At the PET-OMat-S (machine-learned potential) level, GaAl3Bi4 (P-4m2) shows a mean lattice thermal conductivity at 300 K of 11.56 W/(m K), a lattice thermal conductivity across the c axis at 300 K of 11.95 W/(m K), a lattice thermal conductivity along the c axis at 300 K of 10.77 W/(m K) and a mean lattice thermal conductivity at 300 K with a single isotope of each element of 11.57 W/(m K). At the QSGW level, SrCaBiSbO6 (R3, No. 146) shows a computed band gap of 4.65 eV.